Compound & Symmetry & Case & Functional & Remark & Result \\
\hline
AlN with dual cation substitution by Mg (4.17%) and Hf (4.17%) in the layered-hexagonal (h-BN-type) phase, layers held planar & - & stress-free, one quasi-random Al44Mg2Hf2N48 cell & r2SCAN+rVV10 & not checked against measurements & E − Ewz 181.0 meV per formula unit \\
adsorbed MoF on Mo(110) & - & - & rev-vdW-DF2 & - & net Bader charge of the adsorbate -0.12 e; ΔΦ upon adsorption (1 adsorbate per 1.12 nm²) 0.58 eV; harmonic ν_max of the adsorbate 613 cm^-1 \\
amorphous InGaZnO_x (In/Ga/Zn molar ratio 5/1/3) & - & Zn atom (bonded to 4 O; 2.94 Å from the defect) at an O vacancy holding one H (charge +1; as H on metal; the missing O was bonded to 1 Ga and 2 Zn; nearest metals Ga at 1.8 Å, Zn at 2.0 Å, Zn at 2.3 Å, Zn at 2.9 Å and Zn at 3.2 Å) & HSE06 on r2SCAN geometries & such values missed their lab check; a learned potential made the glass & C_Q(⁶⁷Zn) 25.2 MHz \\
gas-phase dissociative ionization e⁻ + Zn(OH)(hfac) → Zn(OH) + hfac⁺ (rearranged) + 2 e⁻ & - & hfac: hexafluoroacetylacetonato & r2SCAN-D4//ωB97X-D3(BJ) & not checked against measurements & thermodynamic energy threshold E_thr at 0 K 14.27 eV \\
gas-phase reaction ZnH2 + H2O → ZnH(OH) + H2 & - & - & transition-state theory on CCSD(T)//PBE0-D3(BJ) & not checked against measurements; the barrier from the reactants' complex may be much higher & log10(k′/s⁻¹), with k′ the pseudo-first-order rate constant at 100 Pa co-reactant and 200 °C -3.2; log10(k′/s⁻¹), with k′ the pseudo-first-order rate constant at 100 Pa co-reactant and 300 °C -1.8; log10(k′/s⁻¹), with k′ the pseudo-first-order rate constant at 100 Pa co-reactant and 400 °C -0.9 \\
gas-phase DEA channel Rh(CO)₃ + e⁻ → Rh(CO)₂⁻ + CO & - & - & PBE0-D3(BJ)//ωB97X-D3(BJ) & not checked against measurements & thermodynamic energy threshold E_thr at 0 K -0.56 eV \\
reaction Ru(cymene)(tmm)* → Ru(cyclo[C(CH(CH3)2)CHCHC(CH2)CHCH])(tmm)* + H* on Ru(0001) precovered with 5.0 H per nm² & - & 1.59 nm² cell, cymene: p-cymene, tmm: trimethylenemethane & RPBE//rev-vdW-DF2 & the search may have missed a lower arrangement of the layer; any barrier to entering the layer is left out & ETS relative to the gas-phase reactant 1.53 eV \\
LiTaO3 & R3c & LiNbO3-type structure, in shear on (0001) along [2-1-10], other stresses relaxed & RPBE & not checked against measurements & critical engineering shear strain at the stress peak 10.5 % \\
clean Si(111)-(2×2) adatom reconstruction & - & reaction B2H6(g) → BH3* + BH3(g) (dissociative adsorption; one BH3 stays on the Si rest atom) at an adatom and the nearest rest atom (bare Si and bare Si), 1.54 nm² cell & r2SCAN+rVV10 & - & length of the newly formed B-Si bond in the product 2.01 Å \\
gaseous Co(MeCp)(CO)⁺ & - & quartet, cation of: carbonyl(methylcyclopentadienyl)cobalt & ωB97X-D3(BJ) & a ground state's spin is unsure & ZPE 3.268 eV \\
a rearranged form of α-cristobalite SiO2(101) with NH2, after replacing 4.9 NH2 per nm² by Cl & - & 1.63 nm² cell & rev-vdW-DF2//r2SCAN+rVV10 & the surface is metastable, as it has a lower form & surface-modification-induced change in vacuum level relative to the electrostatic potential at the slab center 2.05 eV \\
Ru substituting for Ni at the Σ3 (112)[1-10] symmetric tilt grain boundary in CsCl-type NiAl & - & 4.98 solute atoms per nm² & r2SCAN meta-GGA & - & min. Ru-Al interatomic distance, d_min 2.47 Å; min. Ru-Ni interatomic distance, d_min 2.88 Å; Bader partial charge on the Ru solute -3.21 e; dilation normal to the GB plane relative to the clean GB 0.09 Å \\
aqueous cleavage of the In-O bond of In(OH)2(H2O)-OGa(OH)2(H2O) (a cluster model of an oxide of In, Ga, Zn or Sn, such as IGZO or ITO) by H2O2 (keeping its O-O bond) & - & 3 further explicit waters, etchant at 1 mol/L, a path on which the metal first binds the new group & r2SCAN-D4/SMD//B3LYP-D4 & this method missed its lab check; the change with temperature is unreliable; the metal has fewer neighbors than in many solids, so may react far more easily than its film; the metal may hold too few waters; ωB97M-V's barriers on metals are below measured ones; forms with a further bridge, which can be much lower, were left out & log₁₀(k_TST/s⁻¹) per bond (80 °C, [etchant] = 1 M) 6.5 \\
aqueous cleavage of the Si-H bond of Si-H at a corner of a ten-atom cage cut from silicon and capped with H, as on a (111) face (a cluster model of silicon) by F⁻ & - & 3 further explicit waters, etchant at 1 mol/L, associative path & ωB97M-V/SMD//B3LYP-D4 & this method missed its lab check & ΔGPC relative to isolated reactants (T = 25 °C) -2.3 kJ/mol \\
germanium dangling bond with two Si back-bonds and one Ge back-bond near the SiO₂/Si₀.₅Ge₀.₅(001) interface, Si₀.₅Ge₀.₅ relaxed & - & 1.4 Å into the Si0.5Ge0.5 from interface 1 & HSE06 hybrid DFT & one site in one model; shallow levels aren't counted & q(EF = E_VBM), Si₀.₅Ge₀.₅ 1 e; equilibrium charge state with EF at the conduction band edge of Si₀.₅Ge₀.₅ -1 e \\
zinc-blende Al₀.₆₇Sc₀.₃₃N co-doped with 8.33% Ca on the cation sublattice and 8.33% O on the anion sublattice & - & stress-free, one quasi-random Al28Sc16Ca4N44O4 cell & HSE06 on r2SCAN+rVV10 geometries & this method missed its lab check & theoretical VBM–CBM gap (counting any defect levels) 3.57 eV \\
the gas-phase dissociative electron attachment e⁻ + IrMeCl → IrCl⁻ + CH3 & - & - & PBE0-D3(BJ)//ωB97X-D3(BJ) & not checked against measurements; a ground state's spin is unsure & thermodynamic energy threshold E_thr at 0 K 0.84 eV \\
the reaction Ni(CH2CHCH)(Cp)* → Ni(Cp)* + CH2CHCH* on Ni(111) & - & - & rev-vdW-DF2 & this method missed its lab check & reaction barrier measured from the adsorbed reactant 0.21 eV \\
gaseous WF5Cl & - & name: chloropentafluorotungsten & binary-encounter-Bethe (BEB) theory on Hartree-Fock orbitals with an ωB97M-V threshold & not checked against measurements; Hartree-Fock's electronic state may differ from DFT's & total ionisation cross section σ_ion for 200 eV electrons 9.39 Å²; total ionisation cross section σ_ion for 500 eV electrons 6.19 Å²; total ionisation cross section σ_ion for 1000 eV electrons 3.94 Å² \\
a vacancy of Pt beside a vacancy of Se in free-standing monolayer 1T-PtSe2 & - & - & HSE06 hybrid DFT & may be a broken-symmetry spin state; such sites, shapes and spins missed their lab check & net magnetic moment from spin at q = 0 0.0 μB \\
Si(001)-(2×1)-H surface, one P atom located just below the surface reaction site & - & reaction H* + H* → H2(g) (recombinative desorption) at neighbouring atoms of two dimers in one row (Si-H and Si-H), 2.36 nm² cell & transition-state theory on r2SCAN+rVV10 & this method missed its lab check on barriers & base-10 logarithm of the barrier-crossing rate constant in s⁻¹ at 400 °C 1.5; base-10 logarithm of the barrier-crossing rate constant in s⁻¹ at 600 °C 4.3; base-10 logarithm of the barrier-crossing rate constant in s⁻¹ at 800 °C 6.0; base-10 logarithm of the barrier-crossing rate constant in s⁻¹ at 1000 °C 7.2 \\
clean (110)-oriented RuAl surface & - & O atom (bonded to C and Si) of intact adsorbed Si(OEt)4, coverage 1.00 per nm² & r2SCAN ΔSCF on r2SCAN+rVV10 geometries & not checked against measurements; at best metastable, as a reacted form is lower & core-level O 1s binding-energy shift (relative to O bonded to C and Si in gaseous Si(OEt)4, after adding the adsorbate-free surface's work function) -1.05 eV; initial-state part of the O 1s shift (relative to O bonded to C and Si in gaseous Si(OEt)4, after adding the adsorbate-free surface's work function) 0.90 eV; final-state (screening) part of the O 1s shift (relative to O bonded to C and Si in gaseous Si(OEt)4, after adding the adsorbate-free surface's work function) -1.95 eV \\
gas-phase reaction W(C6H6)2 → W(C6H6) + C6H6 & - & - & RPBE//PBE0-D3(BJ) & not checked against measurements; a ground state's spin is unsure & molar reaction enthalpy at 298 K 314.1 kJ/mol \\
C15b Be₅Au & - & r2SCAN structure & PBEsol + Boltzmann transport with a constant mean free path & not checked against measurements & [ρ(B) − ρ(0)]/ρ(0) (orbital, B ⊥ J, mean of three axes, Bλ = 100 T nm) 0.29 %; [ρ(B) − ρ(0)]/ρ(0) (orbital, B ⊥ J, mean of three axes, Bλ = 1000 T nm) 17 %; orbital contribution to the longitudinal magnetoresistance at Bλ = 100 T nm, averaged over x, y and z 0.27 %; orbital contribution to the longitudinal magnetoresistance at Bλ = 1000 T nm, averaged over x, y and z 9.3 % \\
H-covered Ge(001)-2×1 & - & reaction SiH2Cl2(g) + H* → SiHCl2* + H2(g) (exchange with a surface group; the two bonds swap partners) at a surface Ge atom, 2.56 nm² cell & transition-state theory on r2SCAN+rVV10 & not checked against measurements; a lower path may exist & log10 r (r in s⁻¹ per free site), from the gas phase at 1 Torr and 300 °C -14.7; log10 r (r in s⁻¹ per free site), from the gas phase at 1 Torr and 400 °C -12.2; log10 r (r in s⁻¹ per free site), from the gas phase at 1 Torr and 500 °C -10.3; log10(k/s⁻¹) from the adsorbed state at 300 °C -5.9; log10(k/s⁻¹) from the adsorbed state at 400 °C -3.2; log10(k/s⁻¹) from the adsorbed state at 500 °C -1.2 \\
gas-phase reaction WCl5(NHMe) → WCl5 + NHMe & - & - & a collision-limit estimate on ωB97M(2)//PBE0-D3(BJ) & not checked against measurements; spin-orbit coupling is treated only roughly & log10 k∞ (s⁻¹), upper bound, 200 °C -6.6; log10 k∞ (s⁻¹), upper bound, 300 °C -2.3; log10 k∞ (s⁻¹), upper bound, 400 °C 0.8 \\
lattice diffusion of Ni in fcc Cu & - & - & r2SCAN meta-GGA & this method missed its lab check & energy of substitutional Ni relative to the lowest-energy Ni configuration there 0.00 eV; energy difference between the substitutional Ni–vacancy pair on Cu sites and the most stable state of Ni there 1.14 eV \\
moly disilicide (MoSi₂) & I4/mmm & Ru substituting for Mo at the (110) stacking fault, with a shift of 1/4[1-11] & PBEsol on r2SCAN geometries & not checked against measurements & ΔE_seg (site adjacent to the fault plane, nearest position, negative = segregation favored) -0.071 eV \\
N₂H₄ on F-precovered Ir(111) (11.6 F/nm²) & - & 1.03 nm² cell & optB88-vdW//rev-vdW-DF2 & the same calculation in rev-vdW-DF2 missed its lab check on clean surfaces & adsorption energy E_ads (negative = bound) -4.21 eV; coverage-induced change in adsorption energy from the clean surface (positive if weaker) -2.57 eV \\
surface reaction H₂O(ads) + O(ads) → 2 OH(ads) on Pt(111) & - & - & rev-vdW-DF2 & not checked against measurements & reaction energy for separately adsorbed reactants and products 0.62 eV \\
(101̄4) surface of CoCl₂ with one extra CoCl₂ unit & - & reaction Co* + 2 Cl* + CO(g) → CoCl2(CO)(g) at the added Co atom (originally bonded to 4 Cl), 1.49 nm² cell & RPBE//r2SCAN+rVV10 & not checked against measurements; another spin state is close in energy; its electronic state is in doubt & overall energy of reaction per atom etched -0.48 eV \\
a (111) superlattice of perovskite SrTiO3 and BaTiO3 & - & 2 and 2 cation planes in turn, stress-free, space group Cm & r2SCAN+rVV10 & not checked against measurements & O contribution to the valence band maximum 0.99; fraction of Ti character at the bottom of the conduction band 0.91; fraction of O character at the bottom of the conduction band 0.06 \\